{"formula": "(101)-oriented α-cristobalite SiO2 with a single-silanol surface concentration of 4.9 × 10¹⁴ cm⁻²", "case": "surface O atom (bonded to Si, and to Hf of the adsorbate; 0.3 Å below the adsorbate-free surface's top heavy atom) beside the adsorbed product of the step O-Hf(NEtMe)3* + H → O-Hf(NEtMe)2* + HNEtMe (earlier: Hf(NEtMe)4 binds at O-H and loses NEtMe as HNEtMe), surface coverage 0.61 nm⁻²", "xc": "r²SCAN+rVV10", "remark": "the product may have lower forms", "d(O–Si) [Å]": 1.59, "distance from surface O to the bonded Hf atom of the adsorbate [Å]": 1.99}